DFT results

compound; space group; case; functional; calculated E_g (direct) [eV]; strain energy [meV atom⁻¹]; half-trace of the in-plane stress tensor (compression negative) [GPa]
Rb2AuH5; I4mm; +1.2% biaxial strain in the (001) plane; HISS+SOC; 2.928; 0.399; 0.266